Simulation summary

compound & space group & functional & result \\
\hline
CaRhGe$_2$ & Cmcm & r²SCAN & imaginary part of the interband dielectric function at 0.5 eV 39; imaginary part of the interband dielectric function at 0.75 eV 35; imaginary part of the interband dielectric function at 1 eV 29; imaginary part of the interband dielectric function at 1.25 eV 19; imaginary part of the interband dielectric function at 1.5 eV 15; imaginary part of the interband dielectric function at 2 eV 9.5 \\
Y$_3$Rh$_2$Zn$_9$ & Immm & r²SCAN & imaginary part of the interband dielectric function at 0.5 eV 101; imaginary part of the interband dielectric function at 0.75 eV 56; imaginary part of the interband dielectric function at 1 eV 46; imaginary part of the interband dielectric function at 1.25 eV 33; imaginary part of the interband dielectric function at 1.5 eV 26; imaginary part of the interband dielectric function at 2 eV 14 \\
LaScAu$_4$Zn$_2$ & R$\bar{3}$m & r²SCAN & imaginary part of the interband dielectric function at 3 eV 8.5; imaginary part of the interband dielectric function at 5 eV 7.7 \\
Hf$_3$NiPd$_2$Al$_3$ & P$\bar{6}$2m & r²SCAN & imaginary part of the interband dielectric function at 3 eV 14; imaginary part of the interband dielectric function at 5 eV 8.9 \\
Zr3RhPd2Al3 & P-62m & r²SCAN & imaginary part of the interband dielectric function at 3 eV 14; imaginary part of the interband dielectric function at 5 eV 9.4 \\
ScPtSi & Pnma & r²SCAN & imaginary part of the interband dielectric function at 0.5 eV 43; imaginary part of the interband dielectric function at 0.75 eV 23; imaginary part of the interband dielectric function at 1 eV 25; imaginary part of the interband dielectric function at 1.25 eV 23; imaginary part of the interband dielectric function at 1.5 eV 19; imaginary part of the interband dielectric function at 2 eV 13 \\
Cu2Au6Al & C2/m & r²SCAN & imaginary part of the interband dielectric function at 3 eV 8.1; imaginary part of the interband dielectric function at 5 eV 5.0 \\
La$_2$Pd$_3$AlSi$_4$ & P$\bar{4}$m2 & r²SCAN & imaginary part of the interband dielectric function at 0.5 eV 48; imaginary part of the interband dielectric function at 0.75 eV 28; imaginary part of the interband dielectric function at 1 eV 19; imaginary part of the interband dielectric function at 1.25 eV 17; imaginary part of the interband dielectric function at 1.5 eV 19; imaginary part of the interband dielectric function at 2 eV 15 \\